DFT results

With PET-MAD-S 1.6 (machine-learned potential), we obtain for CuAu-ordered GaAlAs2 in P-4m2 a mean lattice thermal conductivity at 300 K of 40.86 W/(m K), a lattice thermal conductivity across the c axis at 300 K of 42.41 W/(m K), a lattice thermal conductivity along the c axis at 300 K of 37.77 W/(m K) and a mean lattice thermal conductivity at 300 K with a single isotope of each element of 41.62 W/(m K). In the lab, Al0.5Ga0.5As (alloy, F-43m) shows a thermal conductivity of 11 W/(m K) (alloy).
Calculations on AuCu3-type YIn3 with DFT (r2SCAN) yield a Poisson's ratio (Hill average) of 0.296, a longitudinal speed of sound in a polycrystal of 3.664 km/s, a transverse speed of sound in a polycrystal of 1.972 km/s and an elastic Debye temperature of 225.3 K.